First-principles data

- hydroxylated α-cristobalite SiO2(101) surface with a single-silanol density of 4.9 OH/nm², etch step F2(g) → F (near the surface, with no covalent bond to it) + F (on the site's own Si), with none of the surface's bonds parted, where F isn't free, but shares its unpaired electron with O, 2.1 Å away (the first reaction of F2 near the Si-O back bond of (*O)3SiF), A = 1.63 nm² per surface cell: HSE06-D3(BJ)//r2SCAN+rVV10 (remark: r2SCAN+rVV10 missed its lab check on barriers; a lower path may exist; a spin crossing wasn't calculated; another bond may react more easily; its electronic state is in doubt) activation barrier in the reverse direction 1.10 eV
- slab of Si(110) whose top-layer atoms are each capped with one H, etch step (*Si)SiF3 + H2O(g) → *SiH + SiF3(OH)(g) (H2O breaking the last Si-Si back bond; once the site has reacted with 2 HF), 1.25 nm² slab model: HSE06-D3(BJ)//r2SCAN+rVV10 (remark: r2SCAN+rVV10 missed its lab check on barriers; may include the relief of strain in an etched pit) reverse activation barrier with respect to the adsorbed final state 3.37 eV
- Si dangling bond backed by two C and one N near the nitrided SiO$_{2}$/4H-SiC(11$\bar{2}$0) interface, 0.6 Å into the 4H-SiC from interface 2, total charge 0, reaction: Si• + H2 → Si-H + H: RPBE (remark: one path at one site in one model; the end was held apart, and is no minimum; a doubtful saddle; no saddle lies above both ends; the same calculation in HSE06 missed its lab check) energy of the transition state relative to the final state 0.00 eV